{"formula": "TaNb₃PN₃", "sg": "Pm", "xc": "r2SCAN meta-GGA", "lattice constant a [Å]": 5.299, "lattice constant b [Å]": 3.052, "lattice constant c [Å]": 5.993}
{"formula": "VGaSb", "sg": "P3112", "case": "(0001) surface, 4.6 Å film", "xc": "DFT (PBEsol)", "mean distance to the nearest neighbour [Å]": 2.514, "distance between the film's outermost nuclei [Å]": 3.238, "shortest distance between two atoms [Å]": 2.300}
{"formula": "InAl2BSb4", "sg": "R3m", "case": "(11-20) surface, 10.5 Å film", "xc": "DFT-LDA", "calculated band gap [eV]": 0.31}
{"formula": "Ti2TaWN4", "sg": "P3m1", "case": "C substituting for N (next to 3 Ti and 3 W), 1 in 16", "xc": "WC", "density of states within about 0.4 eV of the Fermi level [states/eV per atom]": 0.419}
{"formula": "Cd₃Hg₂S₅", "sg": "R3m", "case": "neutral Cd vacancy (site 3 of 3), calculated in a cell of 30 atoms", "xc": "HSE06 hybrid DFT", "calculated gap between filled and empty levels [eV]": 0.000}
{"formula": "LuBa2Cu3O6", "sg": "P4/mmm", "case": "neutral O vacancy (5-fold site), 48-atom cell, from the pure elements", "xc": "DFT (PBEsol)", "defect formation energy [eV]": 4.16}
{"formula": "cubic GaSb", "case": "neutral Ga vacancy, 32-atom cell, Sb-rich growth conditions", "xc": "DFT (PBEsol)", "defect formation energy [eV]": 1.84}
{"formula": "cubic Laves phase HfNi₂", "case": "Pd on the Ni site, on 1 of 16 sublattice sites", "xc": "vdW-DF-cx", "remark": "doubtful: it includes the strain energy of another functional's geometry", "substitution energy [eV]": 0.08}
{"formula": "Si₃CGe₂", "sg": "Imm2", "xc": "DFT (PBEsol)", "energy of formation [eV/atom]": 0.16}
{"formula": "Cd₂Zn₃O₅", "sg": "Cm", "case": "S on the O site (site 2 of 5), on 1 of 15 sublattice sites", "xc": "WC", "remark": "doubtful: it includes the strain energy of another functional's geometry", "substitution energy [eV]": 1.63}
{"formula": "In₂GaP₂As", "sg": "Imm2", "case": "neutral P on the Ga site, calculated in a cell of 30 atoms", "xc": "HSE06@PBE", "calculated gap between filled and empty levels [eV]": 0.492}
{"formula": "VS₂", "case": "Bi on the vanadium site in a sheet, on 1 of 12 sublattice sites", "xc": "DFT (PBEsol)", "lattice constant a [Å]": 3.216, "height between the outermost atoms [Å]": 3.015, "mean distance from the doped site to its 6 nearest neighbours [Å]": 2.601, "change in area per atom [%]": 6.066}